We ran r2SCAN on CuZn2SeO6 in C2/c and found that its modulus of rigidity is 53.1 GPa, its elastic modulus (E) is 143 GPa, its Poisson ratio (ν) is 0.35, its mass density is 5.77 g/cc, its bulk modulus −V(∂P/∂V) is 157 GPa and its Ranganathan–Ostoja-Starzewski anisotropy index is 1.6.

We ran r2SCAN on Ba4Zn3Ge in Pmm2 and found that its calculated bandgap is 0.00 eV.

We ran r2SCAN on Li4Lu2O5 in Cmmm and found that its distance between the nearest lithium and oxygen atoms is 2.05 Å and its distance between the nearest lutetium and oxygen atoms is 2.11 Å.

When RbMn(CO3)2 in P-1 is calculated with r2SCAN+U, the ⟨V_Bader⟩(Rb) is 25.9 Å³, the ⟨V_Bader⟩(Mn) is 8.1 Å³, the ⟨V_Bader⟩(C) is 3.2 Å³ and the ⟨V_Bader⟩(O) is 14.6 Å³.

We ran r2SCAN on Co21Ga2B6 in Fm-3m and found that its density of states at the Fermi level is 0.89 per eV per atom.

When Ba7Sn(BO3)6 in R-3 is calculated with r2SCAN, the electric field gradient (EFG) V_zz at tin nuclei is 1.91 ×10²¹ V/m², the asymmetry parameter of the electric field gradient at Sn is 0.00, the electric field gradient (EFG) V_zz at boron nuclei is 2.57 ×10²¹ V/m², the asymmetry parameter of the electric field gradient at B is 0.38, the B NQCC (absolute value) is 2.52 MHz and the highest pure quadrupole resonance frequency of boron is 1.29 MHz.

We ran r2SCAN on HfPd9Bi2 in P4/mmm and found that its optical absorption per unit volume of a small spherical particle in water between 400 and 700 nm is 12 μm²/μm³ and its optical absorption per unit volume of a small spherical particle in water between 700 and 1350 nm is 4.0 μm²/μm³.

We ran r2SCAN+rVV10 on C14H14CdCl2N2O in P-1 and found that its N 2p orbital occupancy per atom is 3.6, its centre of gravity of the occupied N 2p states with respect to the top of the valence band is -4.72 eV, its H 1s orbital occupancy per atom is 0.7, its centre of gravity of the occupied H 1s states with respect to the top of the valence band is -5.61 eV, its Cd 4d orbital occupancy per atom is 10 and its centre of gravity of the occupied Cd 4d states with respect to the top of the valence band is -7.26 eV.